Crystal	Space group	Method	Calculated bandgap [eV]
Ga<sub>2</sub>ZnSiN<sub>4</sub>	I-42m	hybrid DFT (HSE06)	3.94
Ca<sub>3</sub>Cu<sub>2</sub>CN<sub>4</sub>	P-4m2	hybrid DFT (HSE06)	1.15